Simulation summary

B₂Ti (P6/mmm), Cu replacing B, rich limits set by the pure elements or spontaneous vacancies, ignoring other compounds by DFT-r2SCAN (remark: not checked against measurements; may not be converged with the cell's size) => solution energy (Ti-rich, Cu from bulk Cu) 1.85 eV, solution energy (B-rich, Cu from bulk Cu) 3.53 eV
interstitially incorporated Ru in amorphous HfAl2O5, defect charge +1, EF at mid-gap, mean over cells (lowest-energy site in each) by PBEsol on r²SCAN geometries (remark: not checked against measurements; a learned potential made the glass; the glass settled further in some cells) => solution energy (against bulk Ru) 3.51 eV, solution energy (against a free Ru atom) -4.25 eV
V2N (P-31m), Co on V's site, rich limits set by the pure elements or spontaneous vacancies, ignoring other compounds by optB86b-vdW on r²SCAN geometries (remark: not checked against measurements) => solution energy (V-rich, Co from bulk Co) 1.93 eV, solution energy (N-rich, Co from bulk Co) 0.29 eV
one Bi interstitial in FSG (SiOF) with 7% F, q = 0, ensemble mean over amorphous models, lowest-energy site in each by PBEsol on r²SCAN geometries (remark: not checked against measurements; the glass is a bond-switching model) => solution energy (against bulk Bi) 3.08 eV, solution energy (against a free Bi atom) 0.18 eV
SiO2 (amorphous, Si:OH = 6:1, model formula Si36O75H6), one NH3 molecule, most stable site in a single supercell, center 2.26 Å from the nearest unperturbed host atom, shortest guest–host distance d(N–H) = 1.55 Å by rev-vdW-DF2 on r²SCAN+rVV10 geometries (remark: not checked against measurements; the glass is a bond-switching model) => solution energy (from the free gas, negative if bound) -0.91 eV
one Ge interstitial in FSG (SiOF) with 7% F, defect charge +2, EF at mid-gap, mean over cells (lowest-energy site in each) by DFT-r2SCAN (remark: not checked against measurements; the glass is a bond-switching model) => solution energy (against bulk Ge) 4.28 eV, solution energy (against a free Ge atom) 0.40 eV
an extra Ru atom in amorphous Ru80P20, relaxed from the largest voids, mean over sites by DFT-r2SCAN (remark: not checked against measurements; a learned potential made the glass) => solution energy (against bulk Ru) 0.74 eV, solution energy at the easiest hop's saddle (against bulk Ru) 2.09 eV
MoC (P-6m2, #187), ruthenium atom occupying a carbon lattice site (Ru_{C}), chemical potentials bounded by the elemental phases or spontaneous vacancy formation, competing compounds not considered by RPBE on r²SCAN geometries (remark: not checked against measurements; may not be converged with the cell's size) => solution energy (Mo-rich, Ru from bulk Ru) 6.30 eV, solution energy (C-rich, Ru from bulk Ru) 6.67 eV
CuAl2 (I4/mcm), interstitial B, most stable site, B next to 5 Al and 2 Cu, B taken from B2H6 with release of H2 by PBEsol on rescaled r²SCAN geometries (remark: not checked against measurements) => solution energy (without zero-point energy) 1.20 eV, solution energy (with zero-point energy from r2SCAN) 0.86 eV
interstitially incorporated Be in amorphous Al2O3, q = 0, ensemble mean over amorphous models, lowest-energy site in each by DD-PBE0 on r²SCAN geometries (remark: not checked against measurements; a learned potential made the glass) => solution energy (against a free Be atom) -2.94 eV
Al3Sc (Pm-3m, #221), rhodium atom occupying a scandium lattice site (Rh_{Sc}) by RPBE on r²SCAN geometries (remark: not checked against measurements) => solution energy (against bulk Rh and bulk Sc) 0.70 eV
W (Im-3m, #229), vacancy-trapped phosphorus, P adjacent to 14 W, relative to the vacancy-free host and P2 gas by r²SCAN+rVV10 on rescaled r²SCAN geometries (remark: not checked against measurements) => solution energy (without zero-point energy) 0.27 eV, solution energy (with zero-point energy from r2SCAN) 0.27 eV
Nb4N3 (I4/mmm), Co on N's site, the lowest of the inequivalent sites by RPBE on r²SCAN geometries (remark: not checked against measurements) => solution energy (against bulk Co and N2) 4.42 eV
Ag (Fm-3m, #225), interstitial oxygen (O_{i}), lowest-energy site, O coordinated by 6 Ag, O from H2O with H2 released by RPBE on rescaled r²SCAN geometries (remark: the same calculation in r2SCAN missed its lab check on heats of solution) => solution energy (without zero-point energy) 2.86 eV, solution energy (with zero-point energy from r2SCAN) 2.63 eV
NiAl (Pm-3m, #221), hydrogen trapped by the nickel vacancy, H adjacent to 1 Ni, relative to the vacancy-free host and H2 gas, pure Ni as reservoir for the removed Ni by r²SCAN+rVV10 on rescaled r²SCAN geometries (remark: not checked against measurements) => solution energy (without zero-point energy) 1.48 eV, solution energy (with zero-point energy from r2SCAN) 1.54 eV
ZrB2 (P6/mmm, #191), ruthenium atom occupying a boron lattice site (Ru_{B}) by RPBE on r²SCAN geometries (remark: not checked against measurements; may not be converged with the cell's size) => solution energy (against bulk Ru and bulk B) 5.56 eV
TiSi2 (Fddd, #70), gallium atom occupying a silicon lattice site (Ga_{Si}) by DFT-r2SCAN (remark: not checked against measurements) => solution energy (against bulk Ga and bulk Si) 0.47 eV
Ni2Al3 (P-3m1), interstitial C, most stable site, C next to 1 Ni and 4 Al, C taken from diamond by PBEsol on rescaled r²SCAN geometries (remark: not checked against measurements) => solution energy (without zero-point energy) 2.88 eV
amorphous SiOCN with 11% H (modelled as Si40O40N18C10H14), one CO molecule, at one cell's lowest site, centred 2.73 Å from the nearest atom of the undisturbed glass, closest contact O to H 2.47 Å by r²SCAN+rVV10 (remark: not checked against measurements; the glass is a bond-switching model; for the intact gas, which may also react with the glass) => solution energy (from the free gas, negative if bound) -0.36 eV, zero-point correction to the solution energy 0.03 eV
RuSi (Pm-3m, #221), oxygen trapped by the silicon vacancy, O adjacent to 1 Si, relative to the vacancy-free host and O2 gas, pure Si as reservoir for the removed Si by r²SCAN+rVV10 on rescaled r²SCAN geometries (remark: not checked against measurements) => solution energy (without zero-point energy) 0.90 eV, solution energy (with zero-point energy from r2SCAN) 0.94 eV
interstitially incorporated Mg in amorphous Ta2O5, defect charge +2, EF at mid-gap, mean over cells (lowest-energy site in each) by HSE06 on r²SCAN geometries (remark: not checked against measurements; a learned potential made the glass) => solution energy (against a free Mg atom) -6.42 eV
NiSi (Pnma, #62), sulfur trapped by the nickel vacancy, S with 4 Si and 1 Ni neighbors, including Ni vacancy formation, chemical potentials from gaseous S2 for S and the pure element for Ni by r²SCAN+rVV10 on rescaled r²SCAN geometries (remark: not checked against measurements) => solution energy (without zero-point energy) 2.82 eV, solution energy (with zero-point energy from r2SCAN) 2.85 eV
single Cu atom inserted into an organosilicate glass network (SiCOH) with a 2:3 ratio of methyl groups to Si atoms, defect charge -1, EF at mid-gap, mean over cells (lowest-energy site in each) by DFT-r2SCAN (remark: not checked against measurements; the glass is a bond-switching model) => solution energy (against bulk Cu) 4.10 eV, solution energy (against a free Cu atom) 0.20 eV
one Zn interstitial in phosphorus-doped silica glass with one P per eight Si, defect charge +1, EF at mid-gap, mean over cells (lowest-energy site in each) by DFT-r2SCAN (remark: not checked against measurements; the glass is a bond-switching model) => solution energy (against bulk Zn) 1.63 eV, solution energy (against a free Zn atom) 0.15 eV